Calculated properties

formula	symmetry	case	functional	result
chalcopyrite MgGeSb₂	-	-	r²SCAN+rVV10 and r²SCAN	strongest infrared line 263 cm-1; strongest infrared line's intensity 358 km/mol; total infrared intensity 597 km/mol; highest polar longitudinal frequency 275 cm-1
Hf₂TiNi₂Rh₂As₄	Pm, No. 6	temperature: 600 K	r²SCAN	frequency below which heat is carried (50%) 47 cm-1; frequency below which heat is carried (90%) 87 cm-1